A (110) film of GdHg (about 13 Å thick, with Mn for the outermost Gd) was studied in GGA-PBEsol, where its mean nearest-neighbour (NN) spacing equals 2.970 Å, its thickness t measured between outermost atomic centres equals 10.15 Å and its nearest-neighbour distance from a substitution site to the rest of the slab equals 2.790 Å.

A (11-20)-oriented slab of ordered Sc2In0.5Al0.5 (≈7 Å thick, Al → Ga substitution at the outermost Al sites) was studied in DFT-LDA, where its mean density of states in a window of roughly ±0.2 eV centred on E_F equals 1.435 states/eV per atom.